With transition-state theory on rev-vdW-DF2//r2SCAN+rVV10, we obtain for the reaction O-H* + SiMe2(OMe)2 → O-SiMe2(OMe)* + MeOH (first ligand exchange) on (101)-oriented alpha-cristobalite SiO2 with a silanol number of 4.9 OH/nm2 (all single silanols) (1.63 nm² cell) (remark: r2SCAN+rVV10 missed its lab check on barriers; a higher saddle may lie on the way) a log10 of the rate constant (s⁻¹) for reaction from the adsorbed state at 100 °C of -0.9, a log10 of the rate constant (s⁻¹) for reaction from the adsorbed state at 200 °C of 1.9, a log10 of the rate constant (s⁻¹) for reaction from the adsorbed state at 300 °C of 3.7 and a log10 of the rate constant (s⁻¹) for reaction from the adsorbed state at 400 °C of 4.9.

Calculations on Ba substituting for Hf next to S substituting for O in m-hafnium(IV) oxide (charge 0, on the O site with 3 Hf at 2.04 to 2.14 Å, atom: S with 1 O at 1.68 Å, 5 Hf at 2.42 to 3.24 Å and 1 Ba at 2.74 Å, part of the defect) with HSE06 ΔSCF on r2SCAN geometries (remark: such values missed their lab check, which had only other elements) yield a S 2p binding energy minus that of sulfur substituting for oxygen in charge state 0 of 2.91 eV.